crystal & symmetry & theory & remark & mixing enthalpy with respect to P6/mmm LaRh$_2$Zn$_3$ and P6/mmm LaRh$_2$In$_3$ [meV per atom] \\
\hline
La2Rh4ZnIn5 & Cmmm & HSEsol & doubtful: the cell and its end members may not have kept one structure & 1.531 \\